Computed values

| Compound | Symmetry | Theory | Result |
|---|---|---|---|
| Sr3Au3Al2 | Cmcm | DFT (r2SCAN) | unscreened plasma frequency 2.51 eV; RMS Fermi velocity 3.73 ×10⁵ m/s; electrical resistivity times electron MFP 31.7 ×10⁻¹⁶ Ω m²; minimum plasma energy ħω_p 1.66 eV; largest principal plasma frequency 3.11 eV; product of bulk resistivity and mean free path (ρ$_{0λ}$) along the optimal axis 21.5 ×10⁻¹⁶ Ω m² |
| AgZn$_{6}$Ga | R$\bar{3}$ | DFT (r2SCAN) | unscreened plasma frequency 6.84 eV; RMS Fermi velocity 10.7 ×10⁵ m/s; electrical resistivity times electron MFP 12.0 ×10⁻¹⁶ Ω m²; minimum plasma energy ħω_p 6.70 eV; largest principal plasma frequency 7.10 eV; product of bulk resistivity and mean free path (ρ$_{0λ}$) along the optimal axis 11.1 ×10⁻¹⁶ Ω m² |
| K$_{2}$CdSb$_{2}$ | C2/m | r2SCAN+rVV10 | unscreened plasma frequency 0.48 eV; RMS Fermi velocity 2.66 ×10⁵ m/s; electrical resistivity times electron MFP 600 ×10⁻¹⁶ Ω m²; minimum plasma energy ħω_p 0.25 eV; largest principal plasma frequency 0.65 eV; product of bulk resistivity and mean free path (ρ$_{0λ}$) along the optimal axis 336 ×10⁻¹⁶ Ω m² |
| Cu$_{5}$P | Cmmm | DFT (r2SCAN) | unscreened plasma frequency 6.46 eV; RMS Fermi velocity 7.83 ×10⁵ m/s; electrical resistivity times electron MFP 9.66 ×10⁻¹⁶ Ω m²; minimum plasma energy ħω_p 6.01 eV; largest principal plasma frequency 6.99 eV; product of bulk resistivity and mean free path (ρ$_{0λ}$) along the optimal axis 8.41 ×10⁻¹⁶ Ω m² |
| Ba$_{2}$Mg$_{3}$AgSn$_{4}$ | P$\bar{4}$m2 | DFT (r2SCAN) | unscreened plasma frequency 3.10 eV; RMS Fermi velocity 5.33 ×10⁵ m/s; electrical resistivity times electron MFP 29.8 ×10⁻¹⁶ Ω m²; minimum plasma energy ħω_p 2.00 eV; largest principal plasma frequency 3.52 eV; product of bulk resistivity and mean free path (ρ$_{0λ}$) along the optimal axis 24.3 ×10⁻¹⁶ Ω m² |
| Pd8Ga2Al | C2/m | DFT (r2SCAN) | unscreened plasma frequency 4.90 eV; RMS Fermi velocity 6.17 ×10⁵ m/s; electrical resistivity times electron MFP 13.7 ×10⁻¹⁶ Ω m²; minimum plasma energy ħω_p 4.75 eV; largest principal plasma frequency 5.17 eV; product of bulk resistivity and mean free path (ρ$_{0λ}$) along the optimal axis 11.9 ×10⁻¹⁶ Ω m² |
| Zr2TaSe6 | C2/m | r2SCAN+rVV10 | unscreened plasma frequency 2.62 eV; RMS Fermi velocity 4.52 ×10⁵ m/s; electrical resistivity times electron MFP 34.6 ×10⁻¹⁶ Ω m²; minimum plasma energy ħω_p 0.99 eV; largest principal plasma frequency 3.54 eV; product of bulk resistivity and mean free path (ρ$_{0λ}$) along the optimal axis 20.7 ×10⁻¹⁶ Ω m² |
| Co5Al4Si | P4/mmm | DFT (r2SCAN) | unscreened plasma frequency 4.00 eV; RMS Fermi velocity 4.65 ×10⁵ m/s; electrical resistivity times electron MFP 15.9 ×10⁻¹⁶ Ω m²; minimum plasma energy ħω_p 3.56 eV; largest principal plasma frequency 4.20 eV; product of bulk resistivity and mean free path (ρ$_{0λ}$) along the optimal axis 14.2 ×10⁻¹⁶ Ω m² |
| Ca4AuIn | C2/c | DFT (r2SCAN) | unscreened plasma frequency 2.53 eV; RMS Fermi velocity 3.34 ×10⁵ m/s; electrical resistivity times electron MFP 28.0 ×10⁻¹⁶ Ω m²; minimum plasma energy ħω_p 2.34 eV; largest principal plasma frequency 2.81 eV; product of bulk resistivity and mean free path (ρ$_{0λ}$) along the optimal axis 24.3 ×10⁻¹⁶ Ω m² |
| Sc$_{4}$CoRu$_{2}$Ga | R$\bar{3}$m | DFT (r2SCAN) | unscreened plasma frequency 2.34 eV; RMS Fermi velocity 2.62 ×10⁵ m/s; electrical resistivity times electron MFP 25.8 ×10⁻¹⁶ Ω m²; minimum plasma energy ħω_p 1.97 eV; largest principal plasma frequency 2.50 eV; product of bulk resistivity and mean free path (ρ$_{0λ}$) along the optimal axis 23.0 ×10⁻¹⁶ Ω m² |
| Au$_{7}$GaAl$_{2}$ | C2/c | DFT (r2SCAN) | unscreened plasma frequency 4.65 eV; RMS Fermi velocity 7.49 ×10⁵ m/s; electrical resistivity times electron MFP 18.3 ×10⁻¹⁶ Ω m²; minimum plasma energy ħω_p 4.51 eV; largest principal plasma frequency 4.80 eV; product of bulk resistivity and mean free path (ρ$_{0λ}$) along the optimal axis 17.6 ×10⁻¹⁶ Ω m² |
| RuAuSb$_{6}$ | C2/m | r2SCAN+rVV10 | unscreened plasma frequency 2.20 eV; RMS Fermi velocity 3.27 ×10⁵ m/s; electrical resistivity times electron MFP 36.2 ×10⁻¹⁶ Ω m²; minimum plasma energy ħω_p 1.87 eV; largest principal plasma frequency 2.40 eV; product of bulk resistivity and mean free path (ρ$_{0λ}$) along the optimal axis 31.3 ×10⁻¹⁶ Ω m² |
| RuRhZnSb | F$\bar{4}$3m | DFT (r2SCAN) | unscreened plasma frequency 4.37 eV; RMS Fermi velocity 4.97 ×10⁵ m/s; electrical resistivity times electron MFP 16.8 ×10⁻¹⁶ Ω m² |
| V$_{4}$AuSiC$_{2}$ | P$\bar{6}$m2 | DFT (r2SCAN) | unscreened plasma frequency 3.49 eV; RMS Fermi velocity 3.06 ×10⁵ m/s; electrical resistivity times electron MFP 13.4 ×10⁻¹⁶ Ω m²; minimum plasma energy ħω_p 3.19 eV; largest principal plasma frequency 3.64 eV; product of bulk resistivity and mean free path (ρ$_{0λ}$) along the optimal axis 12.1 ×10⁻¹⁶ Ω m² |
| NbCuZnAl | Pmmm | DFT (r2SCAN) | unscreened plasma frequency 4.44 eV; RMS Fermi velocity 5.26 ×10⁵ m/s; electrical resistivity times electron MFP 14.3 ×10⁻¹⁶ Ω m²; minimum plasma energy ħω_p 3.93 eV; largest principal plasma frequency 4.75 eV; product of bulk resistivity and mean free path (ρ$_{0λ}$) along the optimal axis 11.6 ×10⁻¹⁶ Ω m² |
| Y$_{2}$PdSe | Cmcm | DFT (r2SCAN) | unscreened plasma frequency 3.03 eV; RMS Fermi velocity 3.72 ×10⁵ m/s; electrical resistivity times electron MFP 22.3 ×10⁻¹⁶ Ω m²; minimum plasma energy ħω_p 1.77 eV; largest principal plasma frequency 3.60 eV; product of bulk resistivity and mean free path (ρ$_{0λ}$) along the optimal axis 17.3 ×10⁻¹⁶ Ω m² |
| SrAg$_{2}$AlSe$_{4}$ | I222 | r2SCAN+rVV10 | unscreened plasma frequency 2.15 eV; RMS Fermi velocity 3.46 ×10⁵ m/s; electrical resistivity times electron MFP 42.0 ×10⁻¹⁶ Ω m²; minimum plasma energy ħω_p 1.91 eV; largest principal plasma frequency 2.43 eV; product of bulk resistivity and mean free path (ρ$_{0λ}$) along the optimal axis 32.8 ×10⁻¹⁶ Ω m² |
| Ti$_{5}$Rh$_{6}$Zn | Immm | DFT (r2SCAN) | unscreened plasma frequency 4.09 eV; RMS Fermi velocity 3.46 ×10⁵ m/s; electrical resistivity times electron MFP 10.9 ×10⁻¹⁶ Ω m²; minimum plasma energy ħω_p 2.70 eV; largest principal plasma frequency 5.92 eV; product of bulk resistivity and mean free path (ρ$_{0λ}$) along the optimal axis 5.07 ×10⁻¹⁶ Ω m² |
| Sc$_{8}$Zr | Fmm2 | DFT (r2SCAN) | unscreened plasma frequency 2.10 eV; RMS Fermi velocity 2.15 ×10⁵ m/s; electrical resistivity times electron MFP 25.6 ×10⁻¹⁶ Ω m²; minimum plasma energy ħω_p 1.65 eV; largest principal plasma frequency 2.45 eV; product of bulk resistivity and mean free path (ρ$_{0λ}$) along the optimal axis 19.6 ×10⁻¹⁶ Ω m² |
| TaMoFe | P4/nmm | DFT (r2SCAN) | unscreened plasma frequency 4.09 eV; RMS Fermi velocity 4.17 ×10⁵ m/s; electrical resistivity times electron MFP 14.6 ×10⁻¹⁶ Ω m²; minimum plasma energy ħω_p 2.20 eV; largest principal plasma frequency 4.76 eV; product of bulk resistivity and mean free path (ρ$_{0λ}$) along the optimal axis 11.3 ×10⁻¹⁶ Ω m² |
| Ni$_{3}$PtO$_{6}$ | P2$_{1}$/c | r2SCAN+U | unscreened plasma frequency 1.22 eV; RMS Fermi velocity 1.37 ×10⁵ m/s; electrical resistivity times electron MFP 48.9 ×10⁻¹⁶ Ω m²; minimum plasma energy ħω_p 1.07 eV; largest principal plasma frequency 1.39 eV; product of bulk resistivity and mean free path (ρ$_{0λ}$) along the optimal axis 37.3 ×10⁻¹⁶ Ω m² |
| Sc$_{2}$Ni$_{3}$Rh$_{3}$ | Pmmm | DFT (r2SCAN) | unscreened plasma frequency 4.37 eV; RMS Fermi velocity 3.59 ×10⁵ m/s; electrical resistivity times electron MFP 10.2 ×10⁻¹⁶ Ω m²; minimum plasma energy ħω_p 3.98 eV; largest principal plasma frequency 4.58 eV; product of bulk resistivity and mean free path (ρ$_{0λ}$) along the optimal axis 9.14 ×10⁻¹⁶ Ω m² |
| cubic NiP$_{2}$ | - | DFT (r2SCAN) | unscreened plasma frequency 0.78 eV; RMS Fermi velocity 2.38 ×10⁵ m/s; electrical resistivity times electron MFP 216 ×10⁻¹⁶ Ω m² |
| Sc$_{3}$MoRu$_{4}$ | P4/mmm | DFT (r2SCAN) | unscreened plasma frequency 4.50 eV; RMS Fermi velocity 5.60 ×10⁵ m/s; electrical resistivity times electron MFP 14.8 ×10⁻¹⁶ Ω m²; minimum plasma energy ħω_p 2.47 eV; largest principal plasma frequency 5.23 eV; product of bulk resistivity and mean free path (ρ$_{0λ}$) along the optimal axis 11.2 ×10⁻¹⁶ Ω m² |
| Zr2NbSn | P4/mmm | DFT (r2SCAN) | unscreened plasma frequency 4.02 eV; RMS Fermi velocity 4.29 ×10⁵ m/s; electrical resistivity times electron MFP 13.8 ×10⁻¹⁶ Ω m²; minimum plasma energy ħω_p 3.92 eV; largest principal plasma frequency 4.23 eV; product of bulk resistivity and mean free path (ρ$_{0λ}$) along the optimal axis 12.0 ×10⁻¹⁶ Ω m² |
| La$_{6}$Pt$_{13}$Zn$_{4}$ | Im$\bar{3}$m | DFT (r2SCAN) | unscreened plasma frequency 2.63 eV; RMS Fermi velocity 3.67 ×10⁵ m/s; electrical resistivity times electron MFP 29.4 ×10⁻¹⁶ Ω m² |
| CuAu6Zn3 | P21/m | DFT (r2SCAN) | unscreened plasma frequency 6.96 eV; RMS Fermi velocity 10.7 ×10⁵ m/s; electrical resistivity times electron MFP 11.4 ×10⁻¹⁶ Ω m²; minimum plasma energy ħω_p 6.12 eV; largest principal plasma frequency 8.26 eV; product of bulk resistivity and mean free path (ρ$_{0λ}$) along the optimal axis 8.55 ×10⁻¹⁶ Ω m² |
| PtZnIn$_{4}$ | P4/mmm | DFT (r2SCAN) | unscreened plasma frequency 6.86 eV; RMS Fermi velocity 11.2 ×10⁵ m/s; electrical resistivity times electron MFP 12.3 ×10⁻¹⁶ Ω m² |
| ScIrGa$_{4}$Al | P4/mmm | DFT (r2SCAN) | unscreened plasma frequency 5.09 eV; RMS Fermi velocity 7.53 ×10⁵ m/s; electrical resistivity times electron MFP 15.1 ×10⁻¹⁶ Ω m²; minimum plasma energy ħω_p 4.28 eV; largest principal plasma frequency 5.44 eV; product of bulk resistivity and mean free path (ρ$_{0λ}$) along the optimal axis 13.4 ×10⁻¹⁶ Ω m² |
| SrPdAgZn | R3m | DFT (r2SCAN) | unscreened plasma frequency 5.49 eV; RMS Fermi velocity 8.23 ×10⁵ m/s; electrical resistivity times electron MFP 14.3 ×10⁻¹⁶ Ω m²; minimum plasma energy ħω_p 3.63 eV; largest principal plasma frequency 6.21 eV; product of bulk resistivity and mean free path (ρ$_{0λ}$) along the optimal axis 11.8 ×10⁻¹⁶ Ω m² |
| Ti$_{4}$CoRh$_{3}$ | P4/mmm | DFT (r2SCAN) | unscreened plasma frequency 3.96 eV; RMS Fermi velocity 3.16 ×10⁵ m/s; electrical resistivity times electron MFP 10.9 ×10⁻¹⁶ Ω m²; minimum plasma energy ħω_p 2.91 eV; largest principal plasma frequency 4.39 eV; product of bulk resistivity and mean free path (ρ$_{0λ}$) along the optimal axis 9.01 ×10⁻¹⁶ Ω m² |
| ScHf3Co2 | Pmc21 | DFT (r2SCAN) | unscreened plasma frequency 2.71 eV; RMS Fermi velocity 2.52 ×10⁵ m/s; electrical resistivity times electron MFP 18.5 ×10⁻¹⁶ Ω m²; minimum plasma energy ħω_p 2.04 eV; largest principal plasma frequency 3.61 eV; product of bulk resistivity and mean free path (ρ$_{0λ}$) along the optimal axis 10.5 ×10⁻¹⁶ Ω m² |